Calculated properties

rhombohedral GeTiO3 in R-3, no. 148 (-1% biaxial strain in the (0001) plane) was studied in HSEsol, where its calculated smallest direct gap equals 2.473 eV.
tetragonal KFe2BiAs in I4mm, no. 107 (+0.75% biaxial strain in the (100) plane) was studied in PBEsol, where its volume equals 21.3 Å³ per atom.
Within PBE, tetragonal HfNbC2 in P4/mmm, no. 123 (+3% biaxial strain in the (001) plane) (remark: without LO-TO splitting) is found to have a top optical phonon of 632 cm⁻¹.
hexagonal Pt2Si in P6_3/mmc, no. 194 (at 16 GPa) was studied in rSCAN, where its density of states within about 0.2 eV of the Fermi level equals 0.442 states/eV per atom.
Within PBE, Li2Pd in R3m is found to have a density of states within about 0.2 eV of the Fermi level of 0.330 states/eV per atom and a mean Fermi velocity of 7.779 10⁵ m/s.
Within r2SCAN, rhombohedral Al5PAs3Sb in R3m, no. 160 (remark: without LO-TO splitting) is found to have a top optical phonon of 436 cm⁻¹.
Within PBE, tetragonal Ba2SrTi3O9 in P4mm, no. 99 (-0.8% biaxial strain in the (001) plane) is found to have a hole mass (harmonic mean over directions) of 1.526 m_e, an energy relative to the unstrained cell of 1.311 meV/atom and a mean in-plane stress, positive in tension of -1.960 GPa.
cubic Ni3Al in Fm-3m, no. 225 was studied in PBE, where its volume equals 11.4 Å³ per atom.
Within LDA, orthorhombic Pb3TiZr2O9 in Cmmm, no. 65 (at 3 GPa) is found to have a mean electron mass of 0.35 electron masses.
rhombohedral In4AlP2Sb3 in R3m, no. 160 (+1.5% biaxial strain in the (0001) plane) was studied in PBEsol, where its lattice constant a equals 4.433 Å, its lattice constant c equals 53.42 Å, its density equals 5.004 g/cm³, its mean distance to the nearest neighbour equals 2.659 Å, its shortest distance from In to its first shell of neighbours equals 2.538 Å and its longest distance from In to its first shell of neighbours equals 2.804 Å.
Within SevenNet-0 (machine-learned potential), hexagonal LiNi6P4 in P-6m2, no. 187 is found to have a lowest optical phonon at the zone centre (negative if imaginary) of 97.71 cm⁻¹.
Within rev-vdW-DF2, trigonal Mo4STe7 in P3m1, no. 156 (+1.2% biaxial strain in the (0001) plane) is found to have a volume of 24.7 Å³ per atom.